First-principles data

| formula | symmetry | case | theory | result |
|---|---|---|---|---|
| Ba2MgGa7 | P-4m2 | - | rSCAN | N(E) within ~0.4 eV of EF 0.273 states/eV per atom |
| C6Si5W | No. 3 | B_C center (next to 3 Si and 1 W), 1 in 12 | HSE06 | N(E) within ~0.4 eV of EF 0.271 states/eV per atom |
| BaSr4InAl5 | P-6m2 | - | HSE06 | N(E) within ~0.4 eV of EF 0.504 states/eV per atom |
| Ga3La2SnZn4 | No. 115 | B_i^0 center, 30-atom cell | HSE06 | N(E) within ~0.4 eV of EF 0.280 states/eV per atom |
| Sc2NiGa | P4/mmm | - | WC | N(E) within ~0.4 eV of EF 0.650 states/eV per atom |
| Ge2MgRh2Sr | No. 99 | - | r2SCAN | N(E) within ~0.4 eV of EF 0.378 states/eV per atom |
| Nb14PtSn | Cmmm | - | HSE06 | N(E) within ~0.4 eV of EF 0.802 states/eV per atom |
| TaCo2 | Fd-3m | V substituting for Ta, 1 in 8 | LDA | N(E) within ~0.4 eV of EF 1.470 states/eV per atom; spin polarization near EF -4.25 %; total magnetization of the cell 2.813 μ_B; largest on-site spin moment 0.182 μ_B |
| Sr2Rh3PdGe4 | P-4m2 | neutral Rh-on-Ge antisite (site 3 of 3), 30-atom cell | r2SCAN | N(E) within ~0.4 eV of EF 0.571 states/eV per atom |
| TiNb5C2N4 | P1 | - | r2SCAN | N(E) within ~0.4 eV of EF 0.379 states/eV per atom |
| As3Mg4 | No. 220 | V_Mg^0 center, 56-atom cell | optB88-vdW | N(E) within ~0.4 eV of EF 0.536 states/eV per atom |
| C2PSeTi4 | No. 187 | V_Ti^0 center (site 1 of 2), 32-atom cell | HSE06 | N(E) within ~0.4 eV of EF 0.326 states/eV per atom |
| HfPd9Sn2 | No. 123 | Bi_Sn center, 1 in 4 | r2SCAN | N(E) within ~0.4 eV of EF 0.255 states/eV per atom |
| Hf6MnZr2 | No. 189 | Ti_Zr center, 1 in 6 | PBEsol | N(E) within ~0.4 eV of EF 1.139 states/eV per atom |
| ScZrBi | I4/mmm | - | r2SCAN | N(E) within ~0.4 eV of EF 0.923 states/eV per atom |
| TaSnS4 | P21/m | - | MGGAC | N(E) within ~0.4 eV of EF 0.257 states/eV per atom |